Calculated properties

r²SCAN on HSE06 geometries run on 3C-SiC (space group No. 216), iron incorporated on the silicon sublattice (FeSi), 3C polytype, charge -1, spin 5/2, about Td symmetry, nucleus: Si with 4 C at 1.88 to 1.89 Å, 4.35 Å from the atom with the most spin, mean of 6 alike finished: net spin on the atom (in its Voronoi cell) = 0.000 electrons
r²SCAN on a learned potential's geometries run on additional H atom in a-Ru37Ta37N26, results from individual cells averaged (remark: a learned potential made the glass; too high, as those sites weren't relaxed in DFT) finished: median energy of its other sites above the most stable = 0.67 eV
transition-state theory on r²SCAN+rVV10 run on a single O adatom on Cu(110) (remark: this method missed its lab check on barriers; only a scale, as the barrier is under 3 kT) finished: rate per path of hopping in the easiest direction (400 °C) = 1.9e+11 s⁻¹
optB88-vdW//rev-vdW-DF2 run on the reaction CH3CH2I* → CH2CH2I* + H* on Mo(110) precovered with 10.7 O per nm², 1.12 nm² cell (remark: the same calculation in rev-vdW-DF2 missed its lab check on clean surfaces' barriers; the layer has a lower arrangement that the search missed; the barrier may be too high, as the path starts above the reactants' lowest state; the layer rearranges into a higher form than its reference, and a lower one may exist; further bonds break past the saddle) finished: activation barrier from the adsorbed reactant = 1.27 eV
HSE06 run on V_O with added S near the a-Al2O3/a-In3GaZn2O8 interface, a-Al2O3 side of interface 1, d = 0.4 Å (remark: one site in one model; a metastable level; the glass itself may hold the carrier; this method missed its lab check) finished: transition level above valence band of amorphous In3GaZn2O8 (+3/+2) = 0.89 eV
binary-encounter-Bethe (BEB) theory on G0W0 levels//ωB97X-D3(BJ) run on gaseous As(OH)(OiPr)2, name: hydroxydiisopropoxyarsine (remark: not checked against measurements) finished: total electron-impact ionization cross section at 70 eV = 26.1 Å², total electron-impact ionization cross section at 100 eV = 25.7 Å², total electron-impact ionization cross section at 200 eV = 20.7 Å², total electron-impact ionization cross section at 500 eV = 12.3 Å², total electron-impact ionization cross section at 1000 eV = 7.50 Å²
r²SCAN on HSE06 geometries run on monoclinic ZrO2 (space group No. 14), lanthanum-niobium pair (LaZr–NbZr), q = +1, S = 1/2, approximately C1 symmetry (remark: a lower, rearranged state exists) finished: net spin on all the La atoms = 0.02 electrons, net spin on all the Nb atoms = 0.00 electrons, net spin on all the O atoms = 1.01 electrons, net spin on all the Zr atoms = -0.03 electrons
rev-vdW-DF2 run on step BH3* + F* → BH2* + HF* on Ru(0001) with a preadsorbed F coverage of 11.8 nm⁻², surface cell area 1.02 nm² (remark: not checked against measurements; an adsorbed state may be short-lived) finished: reaction energy (each species adsorbed separately) = -0.89 eV
rev-vdW-DF2 run on α-cristobalite SiO2(101) with 4.9 single silanols per nm², band of the bend of OH bonded to B and Hf (mixed with the bend of OH bonded to Hf and Si; the lower in wavenumber of 2 such; one mode per cell) at the reacting site after the step B-O-H* + HfCl4 → B-O-HfCl3* + HCl (earlier: BCl3 binds at O-H and loses Cl as HCl, then H2O replaces the grafted group's Cl with OH, releasing HCl (twice)), 1.6 nm² cell (remark: not checked against measurements; the product may have lower forms) finished: infrared intensity (per cell, field normal to the surface) = 24 km/mol
RPBE//rev-vdW-DF2 run on the reaction SiCl3CH3* → SiCl2CH3* + Cl* on Si/Ti-terminated Ti5Si3(0001) (remark: the program warned about an electronic state; no saddle was found on the path; the reactant is unbound in this method, so this means little) finished: energy of the proposed path's top above the adsorbed reactant = 0.00 eV
HSE06 on r²SCAN geometries run on CdSe (space group No. 216), pure shear stress on the (111) plane in the [11-2] direction (remark: the same calculation in r2SCAN missed its lab check; another distortion may set in much earlier) finished: ideal shear strength (estimated at r2SCAN's peak strain) = 2.48 GPa
HISS run on Ge dangling bond (backed by two Ge and one Si) with added NH2 near the interface of SiO2 on relaxed Si0.25Ge0.75(001), depth in Si0.25Ge0.75 = 0.5 Å, relative to interface 2 (remark: one site in one model; the site was built around H, so may be tight; a lower structure may be missing; not checked against measurements) finished: passivation reaction energy (negative if exothermic) exchanging atoms with N2 molecules and H2 molecules (Fermi level at mid-gap of Si0.25Ge0.75) = -1.39 eV, passivation reaction energy (negative if exothermic) from NH3, releasing 1/2 H2 (Fermi level at mid-gap of Si0.25Ge0.75) = -0.16 eV
r2SCAN run on GaAs, gallium-oxygen pair (GaAs–OAs), charge -1, Cs symmetry, local vibrational mode: the highest of 2 found about its light atoms finished: share of the mode's kinetic energy (on the defect's O) = 0.92, share of the mode's kinetic energy (on a Ga 2.02 Å from the defect's O) = 0.03, angle of the motion from a ⟨111⟩ direction (for the defect's O) = 18 degrees
HSE06 on r²SCAN geometries run on indium zinc oxide (amorphous, 1 In per 3 Zn), Zn atom (bonded to 4 O; 3.04 Å from the defect) at two interstitial H from a split H2 (charge 0; as one H on metal and a hydroxyl; the metals nearest to either H are Zn at 1.6 Å, Zn at 1.7 Å, Zn at 2.5 Å, Zn at 2.5 Å and In at 2.7 Å) (remark: such values missed their lab check; a learned potential made the glass; includes a lasting rearrangement of the glass) finished: quadrupole coupling C_Q of ⁶⁷Zn = 11.6 MHz
HSE06 (partly with r²SCAN force constants) + T-matrix and Boltzmann transport run on InAs, aluminum interstitial (Al_i), charge +3, defect conc. 1E20 cm-3, w/o free-carrier scattering (remark: the same calculation in r2SCAN missed its lab check on dopants that give free carriers; the defect's scattering is probably a little low) finished: lattice thermal conductivity at 200 K = 21.1 W/(m K), lattice thermal conductivity at 400 K = 11.6 W/(m K), lattice thermal conductivity at 600 K = 7.91 W/(m K)
LAK on r²SCAN geometries run on indium gallium oxide (amorphous, 1 In per 2 Ga), Ga atom (bonded to 4 O; 3.16 Å from the defect) at an O vacancy (charge +2; the missing O was bonded to 1 In and 3 Ga; nearest metals Ga at 1.8 Å, Ga at 2.3 Å, In at 2.8 Å, Ga at 3.2 Å and Ga at 3.5 Å) (remark: such values missed their lab check; a learned potential made the glass) finished: quadrupole coupling C_Q of ⁷¹Ga = 21.8 MHz
harmonic transition-state theory on RPBE//rev-vdW-DF2 run on splitting of N2H4* into 2 NH2* on the iridium (111) facet bearing an acetylacetonate (acac) adlayer of 3.1 ligands per nm², 1.61 nm² cell, acac: acetylacetonate (remark: the layer has a lower arrangement that the search missed; the search may have missed a lower arrangement of the layer; any barrier to entering the layer is left out) finished: log10 of the reaction probability per collision from the gas (300 °C, if the layer doesn't block it) = -12.4
PBEsol ΔSCF on r²SCAN+rVV10 geometries run on clean (111) surface of platinum, C atom (bonded to O and 2 C) of intact adsorbed acetylacetone (enol), areal coverage of 0.94 per square nanometer (remark: its lab check passed, but had no case like this) finished: core-level C 1s binding energy (from the Fermi level, calibrated to one measured line) = 285.79 eV
ωB97M(2) with measured sublimation enthalpies run on balanced reaction WF6(g) + 6 Al(CH3)3(g) ⟶ W(s) + 3 C2H6(g) + 6 Al(CH3)2F(g) (remark: the same calculation in ωB97M-V missed its lab check) finished: reaction enthalpy at 298 K = -7.93 eV
G0W0@ωB97X-D3(BJ)//ωB97X-D3(BJ) run on gaseous AlCl(NMe2)2, name: chlorobis(dimethylamido)aluminium (remark: not checked against measurements) finished: binding energy of occupied level 14 (counted from the highest, with levels of like energy grouped) = 20.3 eV, binding energy of occupied level 15 (counted from the highest, with levels of like energy grouped) = 22.9 eV, binding energy of occupied level 16 (counted from the highest, with levels of like energy grouped) = 24.5 eV, binding energy of occupied level 17 (counted from the highest, with levels of like energy grouped) = 27.5 eV
PBEsol on HSE06 geometries run on MgO, aluminum-vacancy pair (AlMg–VMg), charge 0, spin 1/2, about Cs symmetry, nucleus: O with 5 Mg at 2.14 to 2.22 Å, with the most spin (remark: HSE06, which gave the structure, may spread the hole too far; its structure isn't quite that of the measured centre) finished: isotropic ¹⁷O hyperfine coupling a = -22.5 MHz, axial ¹⁷O hyperfine coupling b (A∥ = a + 2b) = -68.7 MHz, quadrupole coupling eQVzz/h of ¹⁷O = -7.98 MHz, net spin on the atom (in its Voronoi cell) = 0.470 electrons
BEEF-vdW on rev-vdW-DF2 geometries run on (111) face of bare gold, ordered monolayer of the amine C12H27N (R-NH2 → RNH2*, R = dodecyl), surface density 5.49 molecules per nm², 2 in each cell (remark: not checked against measurements; without the herringbone reconstruction; not every molecule is bonded to the surface) finished: reaction energy per molecule (from the uncoated surface and the gas, negative if favourable) = -1.03 eV
r²SCAN on r²SCAN+rVV10 geometries run on bare hexagonal La2O3(0001) surface, C atom (bonded to 3 H and C; one of 2 alike) of intact adsorbed acetylacetone (enol), areal coverage of 0.83 per square nanometer (remark: at best metastable, as a reacted form is lower; a little less sure, as it converged slowly) finished: Bader charge of C (with the core hole, counting its charge) = -1.10 e, adsorbate's gain of Bader electrons with the core hole (which overstates the charge transfer) = 0.18
r²SCAN+rVV10 run on ferroelectric Pca2_1 Hf0.5Zr0.5O2(111) film sandwiched between Ru(0001) electrodes under short-circuit conditions, 6 cation planes thick, ordered alloy, hcp Ru strained to fit the film, abrupt single-domain model, polarization counted from cubic fluorite, polarized from bottom to top, with one added O atom just under cation plane 6 from the bottom (by its place in the cubic fluorite), one per 45 Å², neutral cell, planes counted from the interface that the polarization points away from (remark: not checked against measurements; the added atom left the layer that it was put in) finished: defect-induced band shift relative to the Fermi level in cation plane 1 = 0.04 eV, defect-induced band shift relative to the Fermi level in cation plane 2 = 0.10 eV, defect-induced band shift relative to the Fermi level in cation plane 3 = 0.16 eV, defect-induced band shift relative to the Fermi level in cation plane 4 = 0.20 eV, defect-induced band shift relative to the Fermi level in cation plane 5 = 0.19 eV, defect-induced band shift relative to the Fermi level in cation plane 6 = 0.07 eV